Calculated properties

Within rev-vdW-DF2, Al(C₂H₅)₃ on Al/Ni-terminated NiAl(110) with preadsorbed acac (1.2 nm⁻²) (1.64 nm² cell, acac: acetylacetonate) (remark: this method missed its lab check on clean surfaces; the clean surface's cell may differ in width) is found to have a ΔΔE_ads vs. clean surface (positive = weaker binding) of -0.05 eV.
Within PBEsol, randomly placed Ir atoms on Ta sites in elemental tantalum (#229) (3.0 per 100 lattice sites) is found to have a Fermi-level DOS per atom of 1.1 states/(eV atom).
Within r²SCAN, iridium monosilicide (#62) (MnP-type structure, axes b < a < c) is found to have a QTAIM atomic charge of Si at the site neighbouring 6 Ir and 2 Si of 1.32 e and a QTAIM atomic charge of Ir at the site neighbouring 6 Si and 2 Ir of -1.32 e.
Within optB88-vdW//rev-vdW-DF2, the reaction CH3C(O)2CHC(CH3)O* → acac* + O* on Ir(100) (acac: acetylacetonate) (remark: the same calculation in rev-vdW-DF2 missed its lab check) is found to have a forward barrier E_a,fwd, referenced to the adsorbed reactant of 0.10 eV.
complex of one oxygen vacancy and 2 hydrogen atoms near the a-HfO₂/a-SiO₂ interface (0.8 Å into the amorphous SiO2 from interface 1) was studied in HSE06 (remark: one site in one model; this method missed its lab check), where its isotropic 177Hf hyperfine parameter at the most spin-polarized atom in charge state +1 equals 172.7 MHz.
An O atom (of a hydroxyl; neighbours Ga at 1.88 Å (which has 4 O), Zn at 2.07 Å (5 O), Zn at 2.27 Å (5 O); H at 1.001 Å; 1.0 Å from the defect) at interstitial H (charge +1; as a hydroxyl; nearest metals Ga at 2.2 Å, Zn at 2.4 Å, Zn at 2.5 Å, Zn at 2.6 Å and Ga at 2.7 Å) in amorphous Ga-Zn-O with Ga:Zn = 1:1 was studied in r2SCAN with a full core hole (remark: such values missed their lab check; a learned potential made the glass), where its O K-edge onset energy relative to that of the same atom in the defect-free cell equals 1.94 eV and its O K-edge XAS centroid shift vs. the same atom in the defect-free structure equals 0.84 eV.
A C atom (in C4H10GaO3; bonded to 3 H and C; one of 2 alike) of the adsorbed product of the step O-GaEt2* + O3 → O-GaEt(OOOEt)* (earlier: GaEt3 binds at O-H and loses Et as C2H6) on (101) surface of α-cristobalite SiO₂ with a single-silanol density of 4.9 nm⁻² (coverage 0.61 per nm²) was studied in HSE06 ΔSCF on r2SCAN+rVV10 geometries (remark: not checked against measurements; the product may have lower forms), where its shift in carbon 1s binding energy from that of carbon bonded to 3 H and one C in gaseous triethylgallium (TEG) equals -0.28 eV.
Au_{C} in beta-carborundum (charge +2, 1 unpaired electron) was studied in r²SCAN (remark: rough, as its electronic state depends on the k-points; its structure depends on the supercell's size), where its radial distance R of the 4 nearest Si atoms from Au equals 2.30 Å and its spring constant along the Au–Si axis for each of the 4 nearest Si atoms equals 11.0 eV/Å².
Within PBEsol on HSE06 geometries, a Mg_{Al}-Si_{Al} pair in α-aluminum(III) oxide (charge +1, spin 1/2, about C1 symmetry, nucleus: Si with 6 O at 1.76 to 1.89 Å, part of the defect, 5.56 Å from the atom with the most spin) is found to have a N↑ − N↓ in the atom's Voronoi cell of 0.000 electrons.
Within binary-encounter-Bethe (BEB) theory on G0W0 levels//ωB97X-D3(BJ), gaseous InMe(AsH3) (name: (arsine)(methyl)indium) (remark: not checked against measurements) is found to have an incident electron energy at maximum ionization cross section of 62 eV.
Randomly placed Ag atoms on Mo sites in Mo (Im-3m) (12.0 per 100 lattice sites) was studied in PBEsol, where its Fermi-level DOS per atom equals 0.67 states/(eV atom).
An O_{N}-Ti_{Al} pair in wurtzite aluminium nitride (charge 0, spin 1, about Cs symmetry, nucleus: Al with 4 N at 1.84 to 1.91 Å, 3.15 Å from the atom with the most spin, mean of 2 alike) was studied in HSE06 (remark: the sign means little, as η is near 1), where its ²⁷Al nuclear quadrupole coupling constant (NQCC) equals -3.44 MHz and its electric field gradient asymmetry parameter equals 0.99.
The etch step (*N)2SiF2 + HF(g) → (*N)SiF3 + *NH (HF breaking the Si-N back bond, with a neighbouring group of the surface as the proton's relay; once the site has reacted with 1 HF) on amorphous Si3N4 with 4.3 NH2 and 4.3 NH per nm² (at the Si that starts bonded to F at 1.59, F at 1.60, N at 1.72 and N at 1.73 Å, whose 1.73 Å bond breaks, 1.16 nm² cell) was studied in r2SCAN+rVV10 (remark: one patch of a glass that a learned potential made; one site of one small amorphous model; the surface is metastable, as it has a lower form), where its ZPE correction to E_a (adsorbed state → TS) equals -0.05 eV, its zero-point energy difference, transition state minus isolated reactants equals 0.02 eV and its zero-point energy correction to the adsorption energy prior to reaction equals 0.07 eV.
the gas-phase dissociative ionization e⁻ + BMe2(OPh) → BMe(OPh)⁺ + CH3 + 2 e⁻ was studied in PBE0-D3(BJ)//ωB97X-D3(BJ) (remark: not checked against measurements), where its E_th (thermochemical, 0 K) equals 10.09 eV.
Within RPBE//rev-vdW-DF2, decomposition of AlH₃(N(CH₃)₃)* into AlH₂(N(CH₃)₃)* and H* on Rh(111) with a preadsorbed Al layer of 11.9 nm⁻² (1.01 nm² cell) (remark: the barrier may be too high, as the path starts above the reactants' lowest state; the surface itself rearranges; the layer rearranges into a higher form than its reference, and a lower one may exist; the search may have missed a lower arrangement of the layer) is found to have a forward barrier E_a,fwd, referenced to the adsorbed reactant of 0.78 eV, an apparent activation barrier, referenced to the gas-phase reactant of -0.12 eV and a ΔΔE_TS (covered − clean, each vs. gas phase) of 2.66 eV.
the reaction SiH3Cl* → SiH3* + Cl* on Ni-terminated δ-Ni2Si(100) (axes b < a < c) precovered with 5.7 CO per nm² (1.05 nm² cell) was studied in RPBE//rev-vdW-DF2 (remark: not checked against measurements; the layer rearranges into a higher form than its reference, and a lower one may exist; it may split as it lands), where its reaction energy with each species adsorbed separately equals 0.26 eV.
Within HSE06, F on As's site in zinc-blende GaAs (F-43m) (net spin 1 μB at charge +1 and 0 μB at charge 0) (remark: one charge is never the lowest (negative U); it has rearranged away from the named sites) is found to have a (1+/0) charge transition level above the VBM of 0.29 eV and a (1+/0) charge transition level below the CBM of 1.06 eV.
Within PBE0-D3(BJ)/SMD//B3LYP-D4, the aqueous cleavage of the Ga-N bond of Ga(OH)2(H2O)-NH2 (a cluster model of GaN) by H3PO4 (3 further explicit waters, etchant at 1 mol/L, a path on which the metal first binds the new group) (remark: this method missed its lab check; includes the metal's uptake of water; the metal may hold too few waters) is found to have a reactant-complex free energy at 25 °C, referenced to the free reactants of -7.8 kJ/mol and a ΔG_TS1 relative to the sum of the isolated reactants (Ga–O bond making, T = 25 °C) of 6.7 kJ/mol.
the gas-phase dissociative electron attachment e⁻ + MgCp2 → MgCp⁻ + Cp was studied in CCSD(T)//ωB97X-D3(BJ) (remark: not checked against measurements), where its E_th (thermochemical, 0 K) equals 2.58 eV.
Within r²SCAN, an O atom (bonded to 3 In and 1 Ga; 3.59 Å from the defect) at an O vacancy (charge +2; the missing O was bonded to 4 In; nearest metals In at 2.1 Å, In at 2.2 Å, In at 2.5 Å, In at 2.7 Å and In at 3.0 Å) in In-Ga-Zn oxide (amorphous, 10:1:1 metal atomic ratio) (remark: not checked against measurements; a learned potential made the glass; includes a lasting rearrangement of the glass; without the cell's charged background, about 0.2 eV higher per unit of positive charge; with the core hole its sign may differ) is found to have an initial-state ΔBE(O 1s) vs. the O mean in the defect-free film of 0.01 eV and a ΔE_B(O 1s, initial state) with respect to the same site in the defect-free cell of -0.25 eV.
Within HSE06 + transition-state theory with r2SCAN prefactors, an O vacancy in amorphous In-Ga-Zn oxide (In:Ga:Zn = 1:1:4) (156-atom sample no. 4) (remark: a learned potential made the glass; not checked against measurements; corrected for the glass's own relaxation) is found to have a defect diffusivity at 100 °C in charge state +2, as log10(D in cm²/s) of -20.3 and a defect diffusivity at 200 °C in charge state +2, as log10(D in cm²/s) of -16.3.
Within r2SCAN+rVV10//rev-vdW-DF2, the decomposition of surface-bound Al(CH₃)F₂ to surface-bound Al(CH₃)F and fluorine adatom on Pt(111) (remark: the same calculation in rev-vdW-DF2 missed its lab check; a bond is so stretched that an adsorbate may be little more than its pieces; the top lies below the separated reactants or products) is found to have a forward barrier E_a,fwd, referenced to the adsorbed reactant of 1.32 eV.
A B_{Ga}-P_{N} pair in wurtzite gallium mononitride (#186) (charge 0, Cs symmetry, local vibrational mode: the 7th highest of 7, mostly of atoms other than the defect's B, in a phonon gap) was studied in r²SCAN, where its fraction of the mode's kinetic energy on a P atom 1.96 Å from the defect's B atom equals 0.50, its modal KE fraction (nearby Ga, maximum of 3 values) equals 0.08, its modal KE fraction (nearby Ga, 2nd highest value of 3) equals 0.08, its kinetic energy distribution (KED) fraction for the B atom in the defect equals 0.08, its fraction of the mode's kinetic energy on a nearby Ga atom (3rd largest contribution among 3 such atoms) equals 0.07 and its normalized kinetic energy distribution (KED) weight in the mode for a neighboring N atom 1.65 Å away from the defect's B equals 0.03.
Vacancy-mediated migration of iron in moly disilicide (#139) (on Mo's site, paired with a vacancy of Mo) was studied in RPBE on r2SCAN geometries (remark: not checked against measurements; an upper bound; activation energies built on it missed their lab check), where its in-plane migration barrier, (001) plane equals 5.75 eV, its upper bound on the migration barrier for three-dimensional diffusion equals 6.75 eV and its peak energy of the highest impurity–vacancy exchange step, measured from the most strongly bound impurity–vacancy pair equals 3.94 eV.